| Compound | System | Method | Remark | Result |
|---|---|---|---|---|
| amorphous SiO2 film surface with an areal OH density of 4.1/nm² | reaction O-[C3H9Si]* + GaCl3 → O-GaCl2* + [C3H9Si]Cl at a full inhibitor layer of (dimethylamino)trimethylsilane (bound by SiMe3(NMe2) + H* → SiC3H9* + C2H7N; 2.8 per nm²), 1.45 nm² cell | r2SCAN+rVV10 | not checked against measurements; one patch of a glass that a learned potential made; the slab has a lower form | transition-state energy referenced to the reactants at infinite separation 0.84 eV; activation barrier relative to the adsorbed state 1.52 eV; reaction energy before product desorption, relative to the separated reactants -0.03 eV; ΔE_rxn (separated reactants → separated products) -0.01 eV |
| amorphous HfO2 film surface with an areal OH density of 6.7/nm² | Si2H6 adsorbed, 1.19 nm² cell | transition-state theory on optB88-vdW//r2SCAN+rVV10 | not checked against measurements; one patch of a glass that a learned potential made | Arrhenius activation energy for molecular desorption (250 °C) 0.57 eV; log10(k_des/s⁻¹) for molecular desorption at 150 °C 8.4; log10(k_des/s⁻¹) for molecular desorption at 250 °C 9.7; log10(k_des/s⁻¹) for molecular desorption at 350 °C 10.6; log10(k_des/s⁻¹) for molecular desorption at 450 °C 11.2 |